1. SiO<sub>2</sub> (amorphous, 4.1 surface OH per nm²), O atom (in C2H6HfO2; bonded to C and Hf; accepting an H bond from O; one of 2 alike) of the adsorbed product of the step O-H* + O-Hf(OMe)3* → (O)2Hf(OMe)2* + MeOH (earlier: Hf(OMe)4 monomer binds at O-H and loses OMe as MeOH), adsorbate coverage of 0.69 per nm²: r2SCAN+rVV10 (remark: one small patch, and a learned potential made the glass; the surface is metastable, as it has a lower form; the product may have lower forms) O–C bond length 1.41 Å, O–Hf bond length 2.01 Å, H···A hydrogen-bond length (accepted from O) 1.66 Å, height above the topmost non-hydrogen atom of the adsorbate-free surface 0.7 Å